First-principles data

- Y$_{5}$CS$_{5}$ (C2/m, monoclinic): DFT-r2SCAN average volume per atom 22.1 Å³ per atom